{"formula": "Eu2SiN3", "sg": "Cmce", "case": "(021) surface, ending in EuSiN2 over Eu and, on the other side, ending in EuN over EuN", "xc": "r²SCAN", "average surface energy [J/m²]": 1.33, "mean surface stress (f_xx + f_yy)/2 (tension positive) [N/m]": 1.1}
{"formula": "CaGa2S4", "sg": "Fddd", "case": "(001) surface, ending in half a plane of Ca over S, Ga2S2, S and Ca", "xc": "r²SCAN", "average surface energy [J/m²]": 0.53, "position of filled surface states above the valence band edge [eV]": 0.33, "mean surface stress (f_xx + f_yy)/2 (tension positive) [N/m]": -0.4}
{"formula": "Cu2Al2TeSe3", "sg": "C2", "case": "(110) surface, ending in Cu over Se and, on the other side, ending in Se over Al", "xc": "r²SCAN", "average surface energy [J/m²]": 0.47, "mean surface stress (f_xx + f_yy)/2 (tension positive) [N/m]": -0.3}
{"formula": "AgInSiSe4", "sg": "I-4", "case": "(001) surface, ending in half a plane of In over 2 Se", "xc": "r2SCAN+rVV10", "average surface energy [J/m²]": 0.74, "position of filled surface states above the valence band edge [eV]": 0.68, "unoccupied surface-state depth (E_c − E_ss) [eV]": 0.46, "mean surface stress (f_xx + f_yy)/2 (tension positive) [N/m]": 0.0}
{"formula": "GaAu2Y (10-12) surface", "sg": "No. 194", "case": "terminated by 2 Au, with YAu beneath and, on the other side, YAu-terminated, with 2 Ga beneath", "xc": "r²SCAN", "average surface energy [J/m²]": 1.13, "mean surface stress (f_xx + f_yy)/2 (tension positive) [N/m]": 0.4}
{"formula": "γ2-Mn5Al8", "sg": "R3m", "case": "(02-21) surface, ending in Mn over 2 Al (out of 3 Al), Mn and 2 Al and, on the other side, ending in Al (out of 3 Al) over 2 Mn", "xc": "r²SCAN", "average surface energy [J/m²]": 1.53, "mean surface stress (f_xx + f_yy)/2 (tension positive) [N/m]": 0.9}
{"formula": "CsNa2Si17", "sg": "Fd-3m", "case": "(111) surface, ending in Na over CsSi6 and, on the other side, ending in CsSi6 over 3 Si", "xc": "r²SCAN", "average surface energy [J/m²]": 0.84, "mean surface stress (f_xx + f_yy)/2 (tension positive) [N/m]": -1.0}
{"formula": "Al2Ag3La (10-10) surface", "sg": "No. 191", "case": "terminated by a half layer of Al, with 2 Ag beneath and, on the other side, terminated by a half layer of Al, with LaAg beneath", "xc": "r²SCAN", "average surface energy [J/m²]": 1.18, "mean surface stress (f_xx + f_yy)/2 (tension positive) [N/m]": 0.6}
{"formula": "Pd3Y4Ge (010) surface", "sg": "No. 25", "case": "Y2Pd2-terminated, with Y2PdGe beneath and, on the other side, Y2PdGe-terminated, with Y2Pd2 beneath", "xc": "r²SCAN", "average surface energy [J/m²]": 1.29, "mean surface stress (f_xx + f_yy)/2 (tension positive) [N/m]": 1.2}
{"formula": "Al7CuLaCa (112) surface", "sg": "No. 99", "case": "Al-terminated, with Al and CaLaAl4 beneath and, on the other side, CuAl-terminated, with CaLaAl4 beneath", "xc": "r²SCAN", "average surface energy [J/m²]": 1.01, "mean surface stress (f_xx + f_yy)/2 (tension positive) [N/m]": 1.2}
{"formula": "Ca2Mn3CuGe4", "sg": "P-4m2", "case": "(101) surface, ending in 2 Ca over MnCu and, on the other side, ending in 2 Mn over 2 Ge", "xc": "r²SCAN", "average surface energy [J/m²]": 1.24, "mean surface stress (f_xx + f_yy)/2 (tension positive) [N/m]": 0.2}
{"formula": "NiCrAs2 (100) surface", "sg": "No. 58", "case": "As-terminated, with CrNi, As, As, CrNi, As, As, CrNi, As and As beneath and, on the other side, As-terminated, with CrNi, As, As, CrNi and As beneath", "xc": "r²SCAN", "average surface energy [J/m²]": 1.35, "mean surface stress (f_xx + f_yy)/2 (tension positive) [N/m]": 1.2}
{"formula": "double perovskite MoNiSr2O6 (001) surface", "sg": "No. 87", "case": "Sr2O2-terminated, with NiMoO4 beneath and, on the other side, NiMoO4-terminated, with Sr2O2 beneath", "xc": "r2SCAN+U", "average surface energy [J/m²]": 1.24, "position of filled surface states above the valence band edge [eV]": 0.67, "mean surface stress (f_xx + f_yy)/2 (tension positive) [N/m]": 1.8}
{"formula": "Zn3AgSr4 (001) surface", "sg": "No. 25", "case": "Sr-terminated, with Zn, Zn, Sr, Sr and Zn beneath and, on the other side, Sr-terminated, with Ag beneath", "xc": "r²SCAN", "average surface energy [J/m²]": 0.38, "mean surface stress (f_xx + f_yy)/2 (tension positive) [N/m]": 0.6}
{"formula": "VW3", "sg": "Fm-3m", "case": "(111) surface, ending in W over W and W and, on the other side, ending in V over W", "xc": "r²SCAN", "average surface energy [J/m²]": 3.77, "mean surface stress (f_xx + f_yy)/2 (tension positive) [N/m]": 0.7}
{"formula": "AgMg2Sc (111) surface", "sg": "No. 216", "case": "Sc-terminated, with Ag beneath and, on the other side, Mg-terminated, with Mg and Ag beneath", "xc": "r²SCAN", "average surface energy [J/m²]": 1.25, "mean surface stress (f_xx + f_yy)/2 (tension positive) [N/m]": 1.2}
{"formula": "PdScGe (0001) surface", "sg": "No. 189", "case": "Pd3Ge2-terminated, with Sc3Ge beneath and, on the other side, Sc3Ge-terminated, with Pd3Ge2 beneath", "xc": "r²SCAN", "average surface energy [J/m²]": 1.88, "mean surface stress (f_xx + f_yy)/2 (tension positive) [N/m]": 0.9}
{"formula": "V3Al", "sg": "Pm-3n", "case": "(110) surface, ending in half a plane of V over V and, on the other side, ending in half a plane of V over 2 Al", "xc": "r²SCAN", "average surface energy [J/m²]": 2.48, "mean surface stress (f_xx + f_yy)/2 (tension positive) [N/m]": 1.3}
{"formula": "GaIr2LaSi (001) surface", "sg": "No. 129", "case": "terminated by a half layer of La, with Si beneath and, on the other side, terminated by a half layer of La, with Ir beneath", "xc": "r²SCAN", "average surface energy [J/m²]": 1.73, "mean surface stress (f_xx + f_yy)/2 (tension positive) [N/m]": 1.8}
{"formula": "NiCo2V (10-11) surface", "sg": "No. 166", "case": "terminated by 2 Co, with VCo beneath and, on the other side, terminated by 2 Ni, with 2 Co beneath", "xc": "r²SCAN", "average surface energy [J/m²]": 2.77, "mean surface stress (f_xx + f_yy)/2 (tension positive) [N/m]": 1.6}
{"formula": "Be17Nb2 (10-11) surface", "sg": "No. 166", "case": "Be-terminated, with 4 Be beneath and, on the other side, Be-terminated, with 2 Be beneath", "xc": "r²SCAN", "average surface energy [J/m²]": 2.69, "mean surface stress (f_xx + f_yy)/2 (tension positive) [N/m]": 1.7}
{"formula": "GaHg2CuTe4 (110) surface", "sg": "No. 121", "case": "CuGaTe2-terminated, with Hg2Te2 beneath and, on the other side, Hg2Te2-terminated, with CuGaTe2 beneath", "xc": "r2SCAN+rVV10", "average surface energy [J/m²]": 0.36, "mean surface stress (f_xx + f_yy)/2 (tension positive) [N/m]": 0.3}
{"formula": "Nb2NiSr3O9 (10-11) surface", "sg": "No. 164", "case": "terminated by a half layer of NiO2, with SrO beneath", "xc": "r2SCAN+U", "average surface energy [J/m²]": 1.17, "unoccupied surface-state depth (E_c − E_ss) [eV]": 0.85, "mean surface stress (f_xx + f_yy)/2 (tension positive) [N/m]": 0.1}
{"formula": "SnPtSe (021) surface", "sg": "No. 29", "case": "terminated by a half layer of Se, with Sn, Pt, Se and Sn beneath and, on the other side, terminated by a half layer of Se, with Pt beneath", "xc": "r²SCAN", "average surface energy [J/m²]": 1.11, "mean surface stress (f_xx + f_yy)/2 (tension positive) [N/m]": -0.5}